crystal, space group, case, theory, remark, result
monoclinic HfO2, P2_1/c, "Ca_Hf-Li_i pair, charge 0, spin 1/2, about C1 symmetry, nucleus: Li with 4 O at 1.88 to 1.99 Å, 1 Ca at 2.34 Å and 1 Hf at 2.61 Å, part of the defect, 3.93 Å from the atom with the most spin", r²SCAN on HSE06 geometries, this charge is never the stable one, isotropic ⁷Li hyperfine coupling a -0.17 MHz; axial ⁷Li hyperfine coupling b (A∥ = a + 2b) 0.34 MHz; quadrupole coupling eQVzz/h of ⁷Li -0.46 MHz; net spin on the atom (in its Voronoi cell) 0.000 electrons
hexagonal La2O3, -, "Y_La-O_i pair, charge 0, at a 6-fold site of O, C1 symmetry, local vibrational mode: the only one, mainly a stretch of O-O", PBEsol at r²SCAN's lattice, "its lab check passed, but had no case like this", harmonic wavenumber 898 cm-1
free-standing (001) slab of monoclinic (P21/c) Hf0.5Zr0.5O2 with 6 cation layers, -, "planes alternating Hf and Zr, 2×1 in-plane supercell, unpassivated, 2 Lu substituting Hf plus 1 O vacancy per 53 Å² surface cell, dopants mid-film", r²SCAN+rVV10, not checked against measurements; its sign can depend on which middle layer the dopants took, change on doping in the vacuum-level step (face with the higher vacuum level before doping minus face with the lower vacuum level before doping) 0.16 eV
H-covered Si(100)-p(2×1) with all dimers doubly occupied (one H per dimer Si), -, "Ni atom (in C5H5Ni; bonded to 5 C, and to 3 Si of the surface) of the adsorbed product of the step Si-H* + NiCp2 → Si-Ni(C5H5)* + CpH, at a coverage of 0.85/nm²", r²SCAN ΔSCF on r²SCAN+rVV10 geometries, not checked against measurements; the product may have lower forms; less sure for a transition metal in a compound, core-level Ni 2p3/2 binding-energy shift (relative to Ni bonded to 4 C in gaseous Ni(CO)4) -3.67 eV; initial-state part of the Ni 2p3/2 shift (relative to Ni bonded to 4 C in gaseous Ni(CO)4) -1.63 eV; final-state (screening) part of the Ni 2p3/2 shift (relative to Ni bonded to 4 C in gaseous Ni(CO)4) -2.04 eV